Calculations on the (210) surface of LaPd2Au [P4/mmm] with DFT (r2SCAN) yield a surface energy of 0.98 J m⁻². With r²SCAN+rVV10, we obtain for the (10-13) facet of 4H-cadmium bromide a surface energy of 0.28 J m⁻². Calculations on the (112) surface of Mo3Be2B2 [Immm] with DFT (r2SCAN) yield a surface energy of 2.96 J m⁻². Calculations on the (0001) facet of Ga3Fe7 [R-3m] with DFT (r2SCAN) yield a surface energy of 1.51 J m⁻². With DFT (r2SCAN), we obtain for the (20-21) facet of thallium pyrovanadate [P-3m1] a surface energy of 0.28 J m⁻². With DFT (r2SCAN), we obtain for the (101) surface of PbIn16Ge7Te32 [I-4] a surface energy of 0.20 J m⁻². Calculations on the (100) facet of MnCaSrO4 [I4mm] with DFT (r2SCAN) yield a surface energy of 1.22 J m⁻². Calculations on the (110) facet of VIr3Cs12F28 [Immm] with DFT (r2SCAN) (remark: perhaps lowered by a distortion) yield a surface energy of 0.28 J m⁻². Calculations on the (103) surface of HgGaAlS4 [I-4] with DFT (r2SCAN) yield a surface energy of 0.58 J m⁻². With DFT (r2SCAN), we obtain for the (001) facet of Au4HgGe2S7 [Cc] a surface energy of 0.15 J m⁻². Calculations on the (102) facet of TaHf2C3 [Pnma] with DFT (r2SCAN) yield a surface energy of 2.09 J m⁻². Calculations on the (332) surface of BaTl8 [I4/mmm] with r²SCAN+rVV10 yield a surface energy of 0.57 J m⁻². Calculations on the (001) facet of Cd11FeAs24 [C222] with r²SCAN+rVV10 (remark: may be polar) yield a surface energy of 0.71 J m⁻². Calculations on the (100) facet of ZrLa3O [Pm-3m] with DFT-PBEsol yield a surface energy of 0.98 J m⁻². With DFT (r2SCAN), we obtain for the (021) facet of Ga3LaBaO7 [Cmm2] (remark: may be polar) a surface energy of 1.15 J m⁻². With DFT (r2SCAN), we obtain for the (101) facet of Ta3Sc2Ge4 [Pnma] a surface energy of 1.70 J m⁻². With r²SCAN+rVV10, we obtain for the (011) facet of BiYCaSe4 [P2/m] a surface energy of 0.61 J m⁻². Calculations on the (11-20) surface of Sr24CeHf5O36 [P-3] with DFT (r2SCAN) yield a surface energy of 0.84 J m⁻². Calculations on the (001) facet of AlZn2Nb [P4/mmm] with DFT (r2SCAN) yield a surface energy of 2.03 J m⁻². Calculations on the (001) facet of Ag2SrSiS4 [I222] with r²SCAN+rVV10 yield a surface energy of 0.56 J m⁻². With r²SCAN+rVV10, we obtain for the (01-12) surface of Tl6WO12 [R-3] a surface energy of 0.90 J m⁻². Calculations on the (10-10) facet of BaLiP [P63/mmc] with DFT (r2SCAN) yield a surface energy of 0.56 J m⁻². With r²SCAN+rVV10, we obtain for the (021) facet of cerium diantimonide [Cmce] a surface energy of 0.95 J m⁻². With DFT (r2SCAN), we obtain for the (110) facet of ZnZr2 [I4/mmm] a surface energy of 1.72 J m⁻².